First-principles data

PBEsol gives a neutral N interstitial (N_i) in cubic Ta3W5 (Im-3m, No. 229) (32 atoms/cell) a density of states N(E) averaged over approximately EF ± 0.4 eV of 0.465 states/eV per atom.
WC gives a neutral Y vacancy defect (VY) in L12 YTl3 (32 atoms/cell) a density of states N(E) averaged over approximately EF ± 0.4 eV of 0.553 states/eV per atom.
rMGGAC gives tetragonal Mg4RhNi (P4/mmm, No. 123) a density of states N(E) averaged over approximately EF ± 0.4 eV of 0.388 states/eV per atom.
PBEsol gives a neutral Ti-on-Al antisite defect (TiAl) (next to 9 Al and 3 Ti) in rhombohedral TiAgAl3 (R3m, No. 160) (35 atoms/cell) a density of states N(E) averaged over approximately EF ± 0.4 eV of 0.582 states/eV per atom.
HSE06 gives a substitutional Au impurity at the Cu site (AuCu) in tetragonal Ni4Cu4Zn (I4/mmm, No. 139) (substituted fraction x = 1/12) a density of states N(E) averaged over approximately EF ± 0.4 eV of 0.504 states/eV per atom.
WC gives fluorite-type PtAl2 (Fm-3m) a density of states N(E) averaged over approximately EF ± 0.4 eV of 0.390 states/eV per atom.
WC predicts that a neutral Ni vacancy defect (VNi) (site 1 of 2) in trigonal Ni2AgCuAl6 (P3m1, No. 156) (40 atoms/cell) has a density of states N(E) averaged over approximately EF ± 0.4 eV of 0.221 states/eV per atom.
HSEsol predicts that a substitutional W impurity at the Mo site (W_Mo) (site 2 of 2) in tetragonal V5Mo3 (P4/mmm, No. 123) (substituted fraction x = 1/12) has a density of states N(E) averaged over approximately EF ± 0.4 eV of 0.856 states/eV per atom.